[rev-vdW-DF2] C occupying interstitial sites beneath the TiN(100) surface, 1.4 C atoms/nm², most stable site 2.15 to 4.3 Å deep (remark: a host atom moved far off its site): z(C) − z(top atoms of clean surface) = -2.08 Å, r(C–nearest N) = 1.38 Å, r(C–nearest Ti) = 2.13 Å, partial charge on C from Bader analysis = -0.80 e